## Cd3Hg2ZnSe6 in P3m1
HSEsol results
theoretical minimum direct energy gap: 0.636 eV